Calculated properties

Li2PtGa in F-43m / GGA-PBE / net moment 0.0 μB/atom
Fe4ErGe2 in Pnnm / r²SCAN (remark: 4f moments left out) / net moment 1.4 μB/atom
ZnCdHg2S4 in I-4 / r2SCAN+rVV10 / net moment 0.0 μB/atom
Ba2CdAs2 in P-4m2 / GGA-PBE / net moment 0.0 μB/atom
ZnTlCl3 in Pnma / r2SCAN+rVV10 / net moment 0.0 μB/atom
BeZrTe in I4/mmm / r²SCAN (remark: the magnetic order is undecided) / net moment 0.0 μB/atom
RuPa in Cmcm / GGA-PBE / net moment 0.0 μB/atom
SnLa3B in Pm-3m / r2SCAN+rVV10 / net moment 0.0 μB/atom